LAK on r2SCAN geometries run on InGaZnO4 (amorphous, low density, 5.24 g/cm³), In atom (neighbours O at 2.11, 2.13, 2.14, 2.17, 2.24 and 2.26 Å; nearest metal In at 2.98 Å; 3.39 Å from the defect) at interstitial H (charge 0; as H on metal; nearest metals Zn at 1.7 Å, Zn at 2.3 Å, Zn at 2.9 Å, Ga at 3.1 Å and In at 3.4 Å) (remark: a learned potential made the glass; the isotropic part lacks core polarization; this form is never the stable one in HSE06) finished: ¹¹⁵In Fermi contact hyperfine coupling = -24.9 MHz, principal ¹¹⁵In hyperfine coupling constant of least magnitude = -24.3 MHz, intermediate-magnitude principal value of the ¹¹⁵In hyperfine tensor = -24.9 MHz, A_max(¹¹⁵In) (hyperfine principal value of largest magnitude) = -25.5 MHz